First-principles data

formula, space group, case, theory, remark, result, lab value
"substrate-free HfO2 film 6 cation layers thick, cut parallel to the (001) plane of the tetragonal P42/nmc crystal", -, "indexed with a = 3.6 Å, b = 3.6 Å, c = 5.2 Å, O adatoms in a peroxo configuration, 1 per 25 Å² cell on each face", HSE06 on r2SCAN+rVV10 geometries, not checked against measurements; it may have no barrier to the lower form; only metastable, "surface energy (mean of both faces, relative to the crystal and free O2 at 0 K) 1.51 J/m²; energy relative to the bulk monoclinic (P21/c) phase and free O2 at 0 K 554.5 meV per cation; energy change from the bare film (per O added as a peroxide, taking up O2, negative if favorable) 0.290 eV; magnitude of the difference between its faces' vacuum levels 0.12 eV; change in ionisation energy from the bare film (from the bulk band edge, mean of both faces) -0.04 eV", -
free-standing (111) slab of monoclinic (P21/c) ZrO2 with 5 cation layers, -, "uncapped, biaxial strain: -1.5%", PBEsol on r2SCAN+rVV10 geometries, not checked against measurements, "surface energy (mean of both faces, relative to the equally strained crystal) 1.23 J/m²; energy relative to the bulk monoclinic (P21/c) phase without strain 380.9 meV per cation; energy of the equally strained crystal that it was cut from relative to the bulk monoclinic (P21/c) phase without strain 13.0 meV per cation; magnitude of the difference between its faces' vacuum levels 0.00 eV", -
I41/amd TiO2 (anatase) as a freestanding (110) slab 12 cation layers thick, -, without adsorbed species, PBEsol on r2SCAN+rVV10 geometries, not checked against measurements, surface energy (mean of both faces) 1.19 J/m²; magnitude of the difference between its faces' vacuum levels 0.01 eV, -
10-cation-layer free-standing (11-20) slab of hexagonal wurtzite ZnO (P63mc), -, "29 Å² surface cell, 1 HF added to each of the top and bottom faces", r2SCAN on r2SCAN+rVV10 geometries, not checked against measurements, "surface energy (mean of both faces, relative to the crystal and free HF at 0 K) 0.41 J/m²; energy relative to the bulk wurtzite (P63mc) phase and free HF at 0 K 74.1 meV per cation; energy change from the bare film (per HF taken up, negative if favorable) -1.375 eV", -
a free-standing (100) film of 6 cation layers cut from α-PbO2-type (Pbcn) SnO2, -, "indexed on a 4.7 × 5.7 × 5.2 Å cell, with 2 HF taken up on each face per 30 Å² cell", LDA on r2SCAN+rVV10 geometries, not checked against measurements, "surface energy (mean of both faces, relative to the crystal and free HF at 0 K) -0.74 J/m²; energy relative to the bulk rutile (P42/mnm) phase and free HF at 0 K -195.1 meV per cation; energy of the crystal that it was cut from relative to the bulk rutile (P42/mnm) phase 36.8 meV per cation; energy change from the bare film (per HF taken up, negative if favorable) -2.511 eV", -
free-standing (100) slab of monoclinic (P21/c) Hf0.5Zr0.5O2 with 6 cation layers, -, "Hf and Zr planes interleaved one by one, -1.5% applied biaxial strain, both faces bare", r2SCAN+rVV10, not checked against measurements, "surface energy (mean of both faces, relative to the equally strained crystal) 2.12 J/m²; energy relative to the bulk monoclinic (P21/c) phase without strain 606.7 meV per cation; energy of the equally strained crystal that it was cut from relative to the bulk monoclinic (P21/c) phase without strain 19.3 meV per cation; magnitude of the difference between its faces' vacuum levels 0.00 eV", -
"8-cation-layer α-Al2O3(01-12) slab (corundum, R-3c) in vacuum", -, "hkl in the 4.8 × 4.8 × 13.0 Å cell setting, 1 HCl/24 Å² adsorbed on each face", one-shot HSE06 on r2SCAN+rVV10 orbitals and geometries, not checked against measurements, "surface energy (mean of both faces, relative to the crystal and free HCl at 0 K) 0.67 J/m²; energy relative to the bulk α (corundum, R-3c) phase and free HCl at 0 K 127.2 meV per cation; energy change from the bare film (per HCl taken up, negative if favorable) -1.716 eV", -
free-standing fluorite (Fm-3m) CeO2(110) slab with 4 cation layers, -, without adsorbed species, r2SCAN on r2SCAN+rVV10 geometries, not checked against measurements, "surface energy (mean of both faces) 1.19 J/m²; energy relative to the bulk cubic (fluorite, Fm-3m) phase 770.7 meV per cation; magnitude of the difference between its faces' vacuum levels 0.00 eV", -
a free-standing (100) film of 5 cation layers cut from body-centred tetragonal (P42/mnm) GaN, -, "indexed on a 5.5 × 5.5 × 3.2 Å cell, bare", r2SCAN on r2SCAN+rVV10 geometries, not checked against measurements, surface energy (mean of both faces) 1.29 J/m²; energy relative to the bulk wurtzite (P63mc) phase 394.4 meV per cation; energy of the crystal that it was cut from relative to the bulk wurtzite (P63mc) phase 112.8 meV per cation; magnitude of the difference between its faces' vacuum levels 0.00 eV, -
nickel monoaluminide (NiAl), "Pm-3m, cubic", "(430) surface, unreconstructed stepped surface with (110) terraces, edge termination ranked second in stability by PBEsol at midpoint chemical potentials, minimum coordination number 8 (on Ni), Al-deficient by 0.5 atoms per period vs. bulk and terraces", r2SCAN+rVV10 on rescaled PBEsol geometries, not checked against measurements, surface energy (chemical potentials midway between the pure elements' limits) 2.38 J/m², -
trimolybdenum silicide (Mo3Si), "Pm-3n, cubic", "(210) surface, outer planes as cut: Mo/Mo4Si/Mo/Si at depths of 0.0/0.5/1.1/1.6 Å", r2SCAN+rVV10//rev-vdW-DF2, not checked against measurements, surface energy (at mid-range chemical potentials) 3.44 J/m², -
molybdenum (Mo), "Im-3m, cubic", "(855) surface, off-cut from (211), not reconstructed", RPBE on rescaled PBEsol geometries, not checked against measurements, surface energy 2.82 J/m², Mo (Im-3m): mean surface energy = 1.96 J/m² (solid at melting point)
ScSi, Cmcm, "(131) surface, outer planes as cut: Sc/Si/Si/Sc at depths of 0.0/0.3/0.4/0.7 Å, axes: 4.0 × 9.9 × 3.7 Å", optB88-vdW//rev-vdW-DF2, not checked against measurements, surface energy 1.59 J/m², -
CoSi, P213, "(210) surface, outer planes as cut: Co/Si/Si/Co at depths of 0.0/0.1/0.2/0.3 Å", RPBE//rev-vdW-DF2, not checked against measurements, surface energy 2.47 J/m², -
vanadium trialuminide (VAl3), "I4/mmm, tetragonal", "(211) surface, outer planes as cut: Al/Al/V/Al at depths of 0.0/0.4/0.8/1.2 Å, axes: 3.8 × 3.8 × 8.3 Å", RPBE//rev-vdW-DF2, not checked against measurements, surface energy (at mid-range chemical potentials) 1.90 J/m², -
"6-cation-layer α-Ga2O3(0001) slab (corundum, R-3c) in vacuum", -, "hkl in the 5.0 × 5.0 × 13.4 Å cell setting, 2 H2O/22 Å² adsorbed on each face", r2SCAN+rVV10, this method missed its lab check, "surface energy (mean of both faces, relative to the crystal and free H2O at 0 K) -0.33 J/m²; energy change from the bare film (per H2O taken up, negative if favorable) -1.234 eV", -